Simulation summary

Compound, Case, Method, Remark, Result
Cl-covered Si(111), "reaction GeH4(g) + Cl* → H* + GeH3Cl(g) (exchange with a surface group; the two bonds swap partners) at a surface Si atom, 1.15 nm² cell", r²SCAN+rVV10, not checked against measurements, "adsorption energy before reaction (negative if bound) -0.14 eV; reaction energy (from the separated reactants to the separated products) 0.22 eV; reaction energy (from the separated reactants to the adsorbed products, before desorption) -0.01 eV; desorption energy of the gaseous product 0.24 eV"
6-fold site of α-AlF3(01-12), "ligand transfer F* + Al(CH3)3 → CH3* + AlF(CH3)2, which hands CH3 to a top Al atom (originally bonded to 6 F), surface area of 1.92 nm² per cell", ωB97M-V//r²SCAN+rVV10, not checked against measurements, "adsorption energy before reaction (negative if bound) -1.86 eV; reaction energy (from the separated reactants to the separated products) -0.06 eV; reaction energy (from the separated reactants to the adsorbed products, before desorption) -2.01 eV; desorption energy of the gaseous product 1.95 eV"
hydroxylated m-ZrO2(-111) (4.5 bridging OH nm⁻²), "reaction O-H* + ZrCp(NMe2)3 → O-Zr(NMe2)3* + CpH (first ligand exchange), A = 1.33 nm² per surface cell", rev-vdW-DF2//r²SCAN+rVV10, not checked against measurements; a more strongly bound state lies off this path, adsorption energy before reaction (negative if bound) -1.03 eV
"Ge(100)-(2×1), with one H on each dimer atom", "etch step (*Ge)2(*GeH)GeH + HBr(g) → (*Ge)2(*GeH)GeBr + H2(g) (HBr replacing H), 1.28 nm² cell", HSE06-D3(BJ)//r²SCAN+rVV10 with a CCSD(T) cluster correction, not checked against measurements, "adsorption energy before reaction (negative if bound) -0.23 eV; reaction energy (from the separated reactants to the separated products) -0.83 eV; reaction energy (from the separated reactants to the adsorbed products, before desorption) -0.90 eV; desorption energy of the gaseous product 0.07 eV"
bare (001) surface of monoclinic HfO2, "etch step *HfF3 + HF(g) → *HfF3-F + H (on 1 OH) (HF splitting its H-F bond; once the site has reacted with 3 HF), surface area of 1.06 nm² per cell", HSE06-D3(BJ)//r²SCAN+rVV10, "not checked against measurements; the surface is metastable, as it has a lower form", adsorption energy before reaction (negative if bound) -0.63 eV; reaction energy (from the separated reactants to the product) -1.32 eV
amorphous SiO2 with a surface OH density of 4.1 nm⁻², "etch step (*O)3SiF + HCOOH(g) → (*O)2SiF(OCHO) + *OH (HCOOH breaking the Si-O back bond), site: Si, initial bonds: F 1.59 Å, O 1.60 Å, O 1.61 Å, O 1.63 Å, bond broken: 1.63 Å, cell area: 1.45 nm²", RPBE//r²SCAN+rVV10, "not checked against measurements; one patch of a glass that a learned potential made; one site of one small amorphous model; the reference surface relaxed to a lower form; the surface is metastable, as it has a lower form", "adsorption energy before reaction (negative if bound) -0.05 eV; reaction energy (from the separated reactants to the product) -0.49 eV; reaction energy (from the separated reactants to the product, at the best site found) -0.67 eV"
H-terminated AlN(0001), "reaction CH3(g) + H* → CH4(g) (abstraction by a radical) at a surface Al atom, H on 3 of every 4 surface atoms, 1.00 nm² slab cell", RPBE//r²SCAN+rVV10, not checked against measurements, "adsorption energy before reaction (negative if bound) -0.53 eV; reaction energy (from the separated reactants to the separated products) -1.15 eV; reaction energy (from the separated reactants to the adsorbed products, before desorption) -1.13 eV; desorption energy of the gaseous product -0.02 eV"
"amorphous Si2N2O with 1.7 NH2, 3.4 OH and 3.4 NH per nm²", "etch step (*NH)(*O)SiF2 + H2O(g) → (*O)SiF2(OH) + *NH2 (H2O breaking the Si-N back bond; once the site has reacted with 1 HF), at the Si that starts bonded to F at 1.58, F at 1.60, O at 1.62 and N at 1.68 Å, whose 1.68 Å bond breaks, 1.18 nm² cell", RPBE//r²SCAN+rVV10, "not checked against measurements; one patch of a glass that a learned potential made; one site of one small amorphous model; the surface is metastable, as it has a lower form", "adsorption energy before reaction (negative if bound) -0.18 eV; reaction energy (from the separated reactants to the product, at the best site found) 1.09 eV"
otherwise H-covered Si(110), "reaction Si2H6(g) → Si2H5* + H* (dissociative adsorption; Si2H5 goes to the Ge atom and H to the Si atom) at two bonded surface atoms (bare Si and bare Ge), 1.25 nm² cell", HSE06-D3(BJ)//r²SCAN+rVV10, not checked against measurements, adsorption energy before reaction (negative if bound) -0.61 eV; reaction energy (from the separated reactants to the product) -2.29 eV
"(0001) surface of GaN, hydrogen-terminated away from the reaction site", "reaction NH3(g) + CH3* → NH2* + CH4(g) (exchange with a surface group; the molecule's H atom bonds to the surface group's C atom, and the rest of the molecule stays on the surface) at a surface B atom next to Ga, H coverage of 3/4 monolayer, adjacent Ga-H group, surface supercell of 1.05 nm²", rev-vdW-DF2//r²SCAN+rVV10, not checked against measurements, "adsorption energy before reaction (negative if bound) -1.71 eV; reaction energy (from the separated reactants to the separated products) -0.88 eV; reaction energy (from the separated reactants to the adsorbed products, before desorption) -1.05 eV; desorption energy of the gaseous product 0.17 eV"
"hydroxyl-terminated α-Al2O3(0001), 15.3 bridging OH per nm²", "reaction O-SiMe3* + AlMe3 → O-AlMe2* + SiMe4 (inhibitor's displacement; following O-H* + SiMe3(NMe2) → O-SiMe3* + HNMe2; the grafted Si is bonded to one O of the surface), A = 1.37 nm² per surface cell", ωB97M-V//r²SCAN+rVV10, not checked against measurements, "adsorption energy before reaction (negative if bound) -0.67 eV; reaction energy (from the separated reactants to the separated products, at the best site found) -1.30 eV"
HfF4(100) with one added HfF4 unit, "ligand transfer F* + Al(CH3)3 → CH3* + AlF(CH3)2, which hands CH3 to the added Hf atom (originally bonded to 6 F), 1.52 nm² cell", r²SCAN+rVV10, not checked against measurements, "adsorption energy before reaction (negative if bound) -1.48 eV; reaction energy (from the separated reactants to the separated products) 0.21 eV; reaction energy (from the separated reactants to the adsorbed products, before desorption) -1.77 eV; desorption energy of the gaseous product 1.97 eV"
"hydroxylated (010) surface of β-Ga2O3 with terminal and bridging OH densities of 5.8 and 5.8 nm⁻², respectively", "reaction O-H* + Si2Cl6 → O-Si(SiCl3)Cl2* + HCl (first ligand exchange; SiCl3 = trichlorosilyl), A = 1.37 nm² per surface cell", r²SCAN+rVV10, not checked against measurements, "adsorption energy before reaction (negative if bound) -0.88 eV; reaction energy (from the separated reactants to the separated products) -0.85 eV; reaction energy (from the separated reactants to the adsorbed products, before desorption) -1.19 eV; desorption energy of the gaseous product 0.34 eV"
bare Pd(111), "etch step CCl4(g) → CCl3 (on 2 Pd) + Cl (on 3 Pd), where the CCl3 is held only through its Cl, with no bond from its C to the surface (CCl4 breaking its C-Cl bond), 1.05 nm² cell", RPBE//r²SCAN+rVV10, not checked against measurements; its electronic state is in doubt, adsorption energy before reaction (negative if bound) 0.57 eV
"fluorinated wz-ZnO(10-10), 11.9 F nm⁻²", "ligand transfer F* + Sn(acac)2 → acac* + SnF(acac), which hands acac to a top Zn atom (originally bonded to 4 F and 1 O), surface area of 1.34 nm² per cell", HSE06-D3(BJ)//r²SCAN+rVV10, "not checked against measurements; the surface is metastable, as it has a lower form", "adsorption energy before reaction (negative if bound) -1.60 eV; reaction energy (from the separated reactants to the adsorbed products, before desorption) -2.10 eV; reaction energy (from the separated reactants to the separated products, in the surface's lowest form found) -0.85 eV"
"hydroxylated bixbyite In2O3(111), with 3.4 bridging OH per nm²", "reaction O-H* + SiMe3(NMe2) → O-SiMe3* + HNMe2 (first ligand exchange), 1.78 nm² cell", rev-vdW-DF2//r²SCAN+rVV10, not checked against measurements, "adsorption energy before reaction (negative if bound) -0.89 eV; reaction energy (from the separated reactants to the separated products) -0.23 eV; reaction energy (from the separated reactants to the separated products, at the best site found) -0.92 eV; reaction energy (from the separated reactants to the adsorbed products, before desorption) -0.69 eV; desorption energy of the gaseous product 0.47 eV"
amorphous InGaZnO4 with 6.9 OH per nm², "reaction O-SiHCl2* + H2O → O-SiHCl(OH)* + HCl (co-reactant's ligand exchange; following O-H* + SiHCl3 → O-SiHCl2* + HCl; the grafted Si is bonded to one O of the surface), 1.16 nm² cell", r²SCAN+rVV10, not checked against measurements; one patch of a glass that a learned potential made, "adsorption energy before reaction (negative if bound) -0.80 eV; reaction energy (from the separated reactants to the separated products) -0.20 eV; reaction energy (from the separated reactants to the separated products, at the best site found) -0.38 eV; reaction energy (from the separated reactants to the adsorbed products, before desorption) -0.28 eV; desorption energy of the gaseous product 0.09 eV"
bare InP(110), "reaction AsH3(g) → AsH2* + H* (dissociative adsorption; AsH2 goes to the In atom and H to the P atom) at two top atoms that surface each other across a trough (bare In and bare P), in-plane supercell area of 1.47 nm²", HSE06-D3(BJ)//r²SCAN+rVV10, not checked against measurements, adsorption energy before reaction (negative if bound) -0.80 eV; reaction energy (from the separated reactants to the product) -0.90 eV
bare MgO(100), "ligand transfer O* + SOCl2 → O-SOCl* + Cl*, which hands Cl to a top Mg atom (originally bonded to 5 O), 1.41 nm² cell", r²SCAN+rVV10, not checked against measurements, "adsorption energy before reaction (negative if bound) -1.88 eV; reaction energy (from the separated reactants to the product, at the best site found) -1.49 eV"
MgCl2(10-14) slab, "ligand transfer Cl* + H(Me2amd) → Me2amd* + HCl (Me2amd = N,N'-dimethylacetamidinate), which hands Me2amd to a top Mg atom (originally bonded to 5 Cl), surface area of 1.56 nm² per cell", HSE06-D3(BJ)//r²SCAN+rVV10, not checked against measurements, "adsorption energy before reaction (negative if bound) -1.47 eV; reaction energy (from the separated reactants to the adsorbed products, before desorption) 0.44 eV; reaction energy (from the separated reactants to the separated products, in the surface's lowest form found) 0.41 eV"
bare rutile SnO2(110), "reaction MoO2Cl2 → MoO2Cl* + Cl* (dissociative adsorption), A = 1.29 nm² per surface cell", HSE06-D3(BJ)//r²SCAN+rVV10, not checked against measurements; sensitive to the slab's thickness, "adsorption energy before reaction (negative if bound) -2.13 eV; reaction energy (from the separated reactants to the product) -2.67 eV; reaction energy (from the separated reactants to the product, at the best site found) -3.41 eV"
a-Si3N4 surface at coverages of 4.3 nm⁻² for NH2 and 4.3 nm⁻² for NH, "etch step (*N)3Si(NH2) + HF(g) → (*N)3SiF + NH3(g) (HF replacing NH2), Si site, reactant r(Si-N) = 1.72, 1.75, 1.77, 1.77 Å, rupture of the 1.72 Å bond, A_cell = 1.16 nm²", HSE06-D3(BJ)//r²SCAN+rVV10, "not checked against measurements; one patch of a glass that a learned potential made; one site of one small amorphous model; the surface is metastable, as it has a lower form", adsorption energy before reaction (negative if bound) -0.94 eV
bare anatase TiO2(101), "etch step CF4(g) → CF3 (on 1 O) + F (on 1 Ti) (CF4 breaking its C-F bond), 1.16 nm² cell", HSE06-D3(BJ)//r²SCAN+rVV10, not checked against measurements, adsorption energy before reaction (negative if bound) -0.22 eV; reaction energy (from the separated reactants to the product) -1.20 eV
δ-ZnCl2(100), "ligand transfer Cl* + H(Me2amd) → Me2amd* + HCl (Me2amd = N,N'-dimethylacetamidinate), which hands Me2amd to a top Zn atom (originally bonded to 4 Cl), 1.82 nm² cell", rev-vdW-DF2//r²SCAN+rVV10, not checked against measurements, "adsorption energy before reaction (negative if bound) -1.02 eV; reaction energy (from the separated reactants to the separated products, in the surface's lowest form found) 0.27 eV"
"TiN(111), with a full layer of O in the places of the next N, and H on one O in three", "etch step *Ti + *OH + HCl(g) → *Ti-Cl + H2O(g) (HCl turning OH into H2O), 0.93 nm² cell", RPBE//r²SCAN+rVV10, not checked against measurements, "adsorption energy before reaction (negative if bound) -0.17 eV; reaction energy (from the separated reactants to the separated products, at the best site found) 0.10 eV"
otherwise H-covered 3C-SiC(001)-2×1, "reaction C2H2(g) → C2H2* (addition to dangling bonds; one C atom bonds to each site) at the two atoms of one dimer (bare Si and bare Si), A = 1.52 nm² per surface cell", rev-vdW-DF2//r²SCAN+rVV10, not checked against measurements; its electronic state is in doubt; one of the step's bonds has already formed, adsorption energy before reaction (negative if bound) -0.94 eV